First-principles data

crystal & symmetry & theory & remark & energy of mixing from MgLaZnIn and MgLaCdIn in the F-43m structure [meV/atom] \\
\hline
Mg4La4ZnCd3In4 & P-43m & HSE06 & doubtful: the k-mesh, or the interpolation on it, may be too coarse & -1.873 \\